Computed values

1. hydroxylated m-ZrO2(-111) with 4.5 bridging OH/nm², reaction C6H11O* + H2 → C6H12O + H* at a full inhibitor layer of 3-hexyne (bound by hexyne + H* → C6H11*; 3.0 per nm²), supercell area of 1.33 nm²: optB88-vdW//r2SCAN+rVV10 (remark: r2SCAN+rVV10 missed its lab check on layers' densities and losses; a higher saddle may lie on the way) activation barrier relative to the adsorbed state 1.31 eV, energy of the transition state with respect to the separated reactants 1.24 eV
2. Si(100)-(2×1), with one H on each dimer atom, etch step (*Ge)(*Si)(*SiH)SiH + HCl(g) → (*Ge)(*SiH)SiHCl + *SiH (HCl breaking the Si-Si back bond; Ge in place of one of the site's Si neighbours), 1.18 nm² cell: ωB97M-V//r2SCAN+rVV10 (remark: r2SCAN+rVV10 missed its lab check on barriers; a higher saddle may lie on the way; other bonds change too) Ea from the adsorbed state 1.78 eV, ETS − E_separated reactants 1.59 eV, reverse barrier 1.90 eV, Ea,overall (largest rise from any state to a later one) 1.78 eV
3. bare TiN(100), reaction Hf(NMe2)4 → C8H23HfN4* + H* (by C-H scission, on the surface's metal atoms; Hf(NMe2)4 = tetrakis(dimethylamido)hafnium) at a full inhibitor layer of butanethiol (bound by BuSH → C4H9S* + ½ H2; 5.6 per nm²), less one molecule per cell,, 1.78 nm² cell: rev-vdW-DF2//r2SCAN+rVV10 (remark: not checked against measurements; from a constrained structure, not a true saddle; its electronic state is in doubt; the reference layer relaxed to a lower form) activation barrier relative to the adsorbed state 3.58 eV
4. β-Si3N4(0001) bearing 6.0 NH2 groups and 6.0 NH groups per nm², reaction N-H* + Si2H6 → N-SiH3* + SiH4 (first ligand exchange), surface supercell of 1.50 nm²: r2SCAN+rVV10 (remark: this method missed its lab check on barriers) Ea from the adsorbed state 1.32 eV, ETS − E(separated reactants) 0.99 eV, energy barrier of the reverse surface reaction, from adsorbed products 1.90 eV, overall activation energy, largest rise from any state to a later one, with desorption included 1.32 eV
5. amorphous HfO2 surface with an OH density of 6.7 nm⁻², reaction O-H* + hexyne → O-(hexyne·H)* (hexyne = 3-hexyne), supercell area of 1.19 nm²: ωB97M-V//r2SCAN+rVV10 (remark: r2SCAN+rVV10 missed its lab check on barriers; a lower path may exist; one patch of a glass that a learned potential made) activation barrier relative to the adsorbed state 1.97 eV, energy of the transition state with respect to the separated reactants 0.93 eV
6. organosilicate glass (SiCOH) in porous form (methyl:Si = 2:3, cell formula Si27C18O45H54), reaction Si-CH3 + H2O → Si-OH + CH4 of one molecule with one Si-CH3 bond, at the bond with the lowest-energy activated complex found: PBE0-D3(BJ) on r2SCAN+rVV10 geometries (remark: barely checked against measurements; the glass is a bond-switching model; probably about 0.2 eV too low, to judge by coupled cluster on molecules) ETS − E(lowest state of the molecule beside the bond) 2.00 eV
7. bare Ir(111), reaction aniline → NHPh* + H* (by N-H scission), 1.02 nm² cell: RPBE//r2SCAN+rVV10 (remark: r2SCAN+rVV10 missed its lab check on barriers) activation barrier relative to the adsorbed state 1.03 eV, energy of the transition state with respect to the separated reactants 0.75 eV
8. Si40O70 model of amorphous SiOₓ with x = 1.75, reaction Si-O + H2O → Si-OH + H-O of one molecule with one Si-O bond, at the bond with the lowest-energy activated complex found: rev-vdW-DF2 on r2SCAN+rVV10 geometries (remark: barely checked against measurements; the glass is a bond-switching model; probably about 0.2 eV too low, to judge by coupled cluster on molecules) ETS − E(lowest state of the molecule beside the bond) 0.79 eV
9. α-cristobalite SiO2(101) with 4.9 single silanols per nm², etch step (*O)SnF3 + HCl(g) → *OH + SnClF3(g) (HCl breaking the last Sn-O back bond; once the site has reacted with 2 HF; Sn in place of the reacting Si atom; the site also has a dative bond to *OH), 1.63 nm² cell: r2SCAN+rVV10 (remark: this method missed its lab check on barriers; the products lie above the transition state; the saddle covers only part of the step) Ea (from the adsorbed state) 0.71 eV, energy of the transition state with respect to the infinitely separated reactants 0.25 eV, overall activation energy (maximum energy rise from any state to any later state, desorption included) 1.24 eV
10. bare TiSi2 (C54) (001), reaction Ru(chd)(CO)3 → Ru(CO)3* + chd* (with further changes of bonds; Ru(chd)(CO)3 = tricarbonyl(1,3-cyclohexadiene)ruthenium), supercell area of 1.57 nm²: optB88-vdW//r2SCAN+rVV10 (remark: r2SCAN+rVV10 missed its lab check on barriers; a lower path may exist; includes a rearrangement of the surface; other bonds change too; the adsorbed molecule has a nearly broken bond; the slab has a lower form) activation barrier relative to the adsorbed state 0.64 eV
11. Pt(111) whose terrace holds 0.9 Cl atoms per nm², etch step *PtCl3 + *Cl → PtCl4(g) (the Pt is an adatom, and takes Cl from the terrace), cell area 1.07 nm²: rev-vdW-DF2//r2SCAN+rVV10 (remark: not checked against measurements; its electronic state is in doubt) activation energy 0.48 eV, transition-state energy relative to the adsorbed products 0.45 eV
12. Al2O3 (amorphous), reaction Al-O + H2S → Al-SH + H-O of one molecule with one Al-O bond, single typical site: bond length 1.75 Å, Al under attack with 4 O neighbors, departing O with 3 Al neighbors and angles to the bond of 123° and 132°: rev-vdW-DF2 on r2SCAN+rVV10 geometries (remark: barely checked against measurements; a learned potential made the glass; other bonds change too; probably about 0.2 eV too low, to judge by coupled cluster on molecules; the search is unsure in glasses with a metal; includes the molecule's move from another atom, where it may react more easily; the attacked bond doesn't fully break) ETS − E(lowest state of the molecule beside the bond) 2.08 eV
13. otherwise H-covered Si(001)-2×1, reaction Ge2H6(g) → GeH3* + GeH3* (dissociative adsorption) at the two atoms of one dimer (bare Ge and bare Ge), 2.36 nm² cell: rev-vdW-DF2//r2SCAN+rVV10 (remark: r2SCAN+rVV10 missed its lab check on barriers) Ea from the adsorbed state 0.54 eV, ETS − E(separated reactants) 0.07 eV, reverse barrier 2.03 eV, Ea,overall (largest energy increase from any state to a later one) 0.54 eV
14. Ge(100)-(2×1):H with one H per dimer atom, etch step (*Ge)2(*GeH)GeF + HF(g) + H2O(g) → (*Ge)(*GeH)GeF2 + *GeH + H2O(g) (HF breaking the Ge-Ge back bond, with H2O as the proton's relay), in-plane cell area of 1.28 nm²: HSE06-D3(BJ)//r2SCAN+rVV10 with a ωB97M-V cluster correction (remark: r2SCAN+rVV10 missed its lab check on barriers) Ea (from the adsorbed state) 1.91 eV, energy of the transition state with respect to the infinitely separated reactants 0.93 eV, backward activation energy Ea,b (adsorbed products as reference) 1.30 eV
15. clean Si(001)-2x1, reaction Si2H6(g) → Si2H5* + H* (dissociative adsorption; Si2H5 goes to the Sb atom and H to the Si atom) at the two atoms of one dimer (bare Si and bare Sb), surface supercell of 2.36 nm²: r2SCAN+rVV10 (remark: this method missed its lab check on barriers; the saddle covers only part of the step) Ea from the adsorbed state 0.34 eV, ETS − E(separated reactants) -0.29 eV
16. bare molybdenum(110), reaction BuPO3H2 → O2P(OH)Bu* + H* (by O-H scission; BuPO3H2 = butylphosphonic acid), supercell area of 1.12 nm²: RPBE//r2SCAN+rVV10 (remark: r2SCAN+rVV10 missed its lab check on barriers) activation barrier relative to the adsorbed state 0.18 eV, energy of the transition state with respect to the separated reactants -0.14 eV